Computed values

compound & symmetry & method & result \\
\hline
Sc4C2BiSb & P-6m2, No. 187 & DFT (r2SCAN) & shortest Sc–C distance 2.30 Å; shortest Sc–Sb distance 3.06 Å; shortest Sc–Bi distance 3.18 Å \\
Sr3Mg7Ag4 & C2/m, No. 12 & DFT (r2SCAN) & shortest Mg–Ag distance 2.80 Å; shortest Sr–Ag distance 3.31 Å \\
La5Pt2 & C2/c, No. 15 & DFT (r2SCAN) & shortest La–Pt distance 2.92 Å \\
Rb2VBr6 & Immm & r²SCAN+U+rVV10 & shortest V–Br distance 2.47 Å; shortest Rb–Br distance 3.61 Å \\